Computed values

compound & symmetry & case & theory & remark & calculated energy separation between the highest filled and lowest empty states [eV] \\
\hline
Ag$_2$InGaSe$_2$Te$_2$ & C2, monoclinic & Se-site Bi (Bi$_\text{Se}$), 1 in 8 & DFT-LDA & doubtful: the moment doesn't fit the electron count, so bands are partly filled on this k-mesh & 0.000 \\